First-principles data

Sr2NpMoO6 in P21/c / r2SCAN+U / mean electron effective mass 12.00 m_e
TlMnNpSe3 in P21/m / r2SCAN+rVV10 / mean electron effective mass 3.40 m_e
Nd3TaO7 in Cmcm / r2SCAN meta-GGA / mean electron effective mass 1.90 m_e
Ba2Fe2AlF11 in P32 / r2SCAN+U / mean electron effective mass 30.00 m_e
C10H4N2S4 in P21/c / r2SCAN+rVV10 / mean electron effective mass 5.70 m_e
K3Y2USe6 in C2/m / r2SCAN+rVV10 / mean electron effective mass 0.49 m_e
ZrMo2O8 in P-3m1 / r2SCAN meta-GGA / mean electron effective mass 0.96 m_e
BiTaW2O10 in Amm2 / r2SCAN meta-GGA / mean electron effective mass 0.54 m_e
C22H28Cd2Cl2N4O6 in P-1 / r2SCAN+rVV10 / mean electron effective mass 2.10 m_e
Na2In2B2P4O16(OH)2 in P21/c / r2SCAN meta-GGA / mean electron effective mass 0.60 m_e
K2HgSnI4 in C2/m / r2SCAN+rVV10 / mean electron effective mass 0.67 m_e
Cs2PdF4 in P4/mmm / r2SCAN meta-GGA / mean electron effective mass 5.30 m_e
Cs2Ni3S4 in Fmmm / r2SCAN meta-GGA / mean electron effective mass 1.40 m_e
Cr3Al in Immm / r2SCAN meta-GGA / mean electron effective mass 0.90 m_e
Sr3Sn2O7 in I4/mmm / r2SCAN meta-GGA / mean electron effective mass 0.35 m_e
monoclinic Bi5O7I / r2SCAN+rVV10 / mean electron effective mass 1.10 m_e
Na2SrBr4 in Imma / r2SCAN+rVV10 / mean electron effective mass 0.37 m_e
C18H24CuN2O12 in P-1 / r2SCAN+rVV10 / mean electron effective mass 5.30 m_e
OsO4 in C2/c / r2SCAN+rVV10 / mean electron effective mass 2.70 m_e
CsBa2Cr2H11 in I4/mmm / r2SCAN meta-GGA / mean electron effective mass 2.20 m_e
CuWO4 in P21/c / r2SCAN meta-GGA / mean electron effective mass 0.88 m_e
Tl2PbIn2Cl6 in C2/m / r2SCAN+rVV10 / mean electron effective mass 0.48 m_e
SrCuScTe3 in P21/m / r2SCAN+rVV10 / mean electron effective mass 0.54 m_e
Ni2In-type Rb2S / r2SCAN+rVV10 / mean electron effective mass 0.31 m_e